At the PBEsol+DMFT level, Ni3GeS4 [Amm2, orthorhombic] shows a long-time d-shell moment in the paramagnet (maximum over sites) of 0.310 Bohr magnetons, a largest equal-time local magnetic moment of any d shell of 1.083 Bohr magnetons and a quasiparticle mass enhancement 1/Z of 1.826. At the PBEsol level, Pd3Cu7 [C2/m, monoclinic] (-1.2% uniaxial strain along [001]) shows a N(E) within ~0.2 eV of EF of 0.332 states/eV per atom, a strain-induced change in total energy of 1.184 meV per atom and a uniaxial stress σ (positive in tension) of -2.507 GPa.